Simulation summary

single Pt atom on a freestanding h-BN monolayer with a tetravacancy made by removing one boron atom and its three nearest neighbours, at its landing site by r²SCAN+rVV10 → Bader partial charge of platinum -0.62 e, m_Hirshfeld(Pt) 0.00 μB, total magnetization 0 μB, shortest Pt-B distance 2.02 Å